Computed values

Formula & Space group & System & Functional & Remark & Ionization potential [eV] & measured \\
\hline
tetragonal BiOBr & P4/nmm & (001) surface & r²SCAN+rVV10 & - & 7.44 & BiOBr (P4/nmm): ionisation energy = 5.94 eV (as-prepared powder, UPS) \\
cubic spinel CdIn2O4 & - & (1 0 0) surface & r²SCAN & - & 5.87 & - \\
hexagonal tungsten bronze-type AlF3 & - & (1 1 0) surface & r²SCAN & - & 10.55 & - \\
Bi2In4S9 & #11 & (1 0 1) surface & r²SCAN+rVV10 & - & 5.41 & - \\
Y4Pb2C & I4/mmm & (001) surface & r²SCAN & - & 3.41 & - \\
Br2CTb2 & #166 & (0001) surface & r²SCAN+D4 & 4f levels left out & 5.92 & - \\
Cd2S3Zn & #44 & (1 0 0) surface & r²SCAN+rVV10 & - & 6.26 & - \\
Ag2BaGeS4 & #121 & (0 0 1) surface & r²SCAN+rVV10 & - & 5.23 & - \\
LiO2Sc & #141 & (0 0 1) surface & r²SCAN & - & 5.02 & - \\
As2CaMg2 & #164 & (10-11) surface & r²SCAN+rVV10 & - & 4.00 & - \\
BiGaO4 & #65 & (3 1 1) surface & r²SCAN & - & 6.00 & - \\
O6SnTi2 & #162 & (10-11) surface & r²SCAN & - & 7.66 & - \\
I6K4Sr & #167 & (11-20) surface & r²SCAN+rVV10 & - & 5.91 & - \\
InNaS2 & #166 & (10-14) surface & r²SCAN & - & 5.62 & - \\
UC5O6N2H2 & #15 & (1 0 0) surface & r²SCAN+rVV10 & - & 7.71 & - \\
spinel In2O4Zn & #227 & (1 0 0) surface & r²SCAN & - & 6.06 & - \\